DFT-PBEsol run on C (Fd-3m), interstitial Mn, charge +1 (remark: from a small supercell, whose images affect the defect strongly; rough, as a distortion around the defect is nearly unstable) finished: smallest eigenvalue of the on-site force-constant matrix of Mn = 57.7 eV/Å², middle eigenvalue of the on-site force-constant matrix of Mn = 61.8 eV/Å², on-site force constant of Mn along the stiffest direction = 61.8 eV/Å²
hybrid DFT (HSE06) run on zinc-blende GaAs (F-43m), Mn on Ga's site, charge -1, 5 unpaired electrons finished: diagonal element of the isotropic on-site force-constant matrix of Mn = 8.2 eV/Å²
DFT (r2SCAN) run on zinc-blende GeSi (F-43m), Mn on Ge's site, ordered model, neutral, 3 unpaired electrons (remark: rough, as its electronic state depends on the k-points) finished: smallest eigenvalue of the on-site force-constant matrix of Mn = 8.4 eV/Å², middle eigenvalue of the on-site force-constant matrix of Mn = 8.4 eV/Å², on-site force constant of Mn along the stiffest direction = 11.4 eV/Å²
DFT-PBEsol run on zinc-blende InP (F4̄3m), Mn atom occupying an In lattice site, charge -1, 5 unpaired electrons finished: diagonal element of the isotropic on-site force-constant matrix of Mn = 7.4 eV/Å²
DFT (r2SCAN) run on 4H-SiC, Mn atom occupying a C lattice site, 4H polytype, quasi-cubic (k) C site, charge +2, 3 unpaired electrons, Mn relaxed off the site, like an interstitial beside a vacancy finished: smallest eigenvalue of the on-site force-constant matrix of Mn = 14.0 eV/Å², middle eigenvalue of the on-site force-constant matrix of Mn = 24.6 eV/Å², on-site force constant of Mn along the stiffest direction = 24.6 eV/Å²
DFT-PBEsol run on wurtzite GaN (P6₃mc), Mn atom occupying a Ga lattice site, charge -1, 5 unpaired electrons finished: smallest eigenvalue of the on-site force-constant matrix of Mn = 11.1 eV/Å², middle eigenvalue of the on-site force-constant matrix of Mn = 11.1 eV/Å², on-site force constant of Mn along the stiffest direction = 11.5 eV/Å²